PBEsol ΔSCF on r²SCAN+rVV10 geometries predicts that an O atom (in H3O3Si; bonded to H and O; accepting an H bond from O, donating an H bond to O) of the adsorbed product of the step O-SiH3* + O3 → O-SiH2(OOOH)* (earlier: SiH3(NiPr2) binds at O-H and loses NiPr2 as HNiPr2) on α-cristobalite SiO2(101) with 4.9 single silanols per nm² (coverage 0.61 per nm²) (remark: its lab check passed, but had no case like this; the product may have lower forms; less sure, as electrons probably drifted into a level that the hole pulls down) has a BE(O 1s) relative to E_vac of the surface prior to adsorption (single-line experimental calibration) of 539.62 eV and an O 1s core-level shift with respect to the substrate line of 1.68 eV.